Computed values

When chalcopyrite As2SiZn is calculated with AMSET without the carriers' screening of phonons (r²SCAN's bands fitted to HSE06's, with spin-orbit coupling), the hole drift mobility μ computed using AMSET at a carrier density of 10¹⁹ cm⁻³ and 900 K is 51 cm²/Vs.